Crystal  System  Functional  Remark  ¹¹⁵In quadrupolar coupling constant C_Q [MHz]
amorphous indium-zinc oxide (2:1 In:Zn)  In atom (bonded to 6 O; 2.75 Å from the defect) at interstitial H (charge +1; as a hydroxyl; nearest metals Zn at 2.4 Å, Zn at 2.5 Å, Zn at 2.5 Å, In at 2.8 Å and Zn at 2.9 Å)  HSE06 on r2SCAN geometries  such values missed their lab check, which had only other elements; a learned potential made the glass; the sign means little, as η is near 1  -285
amorphous oxide with a metal composition of In:Ga:Zn = 3:2:1  In atom (bonded to 5 O and 1 H; to 6 O without the defect; 2.16 Å from the defect) at an O vacancy holding one H (charge +1; as H on metal; the missing O was bonded to 2 In and 1 Ga; nearest metals Ga at 1.8 Å, In at 2.2 Å, In at 2.3 Å, In at 3.6 Å and Ga at 3.7 Å)  LAK on r2SCAN geometries  such values missed their lab check, which had only other elements; a learned potential made the glass  -226
amorphous indium-zinc oxide (1:1 In:Zn)  In atom (bonded to 5 O at 2.09 to 2.32 Å), undefected host, quenched structure no. 5  HSE06 on r2SCAN geometries  such values missed their lab check, which had only other elements; a learned potential made the glass  -214